Tl2ZrCl6 (Fm-3m): calculated and measured properties

Density. Calculations give 4.34 g/cm³ with GGA-PBE. Measurements give 4.65 g/cm³.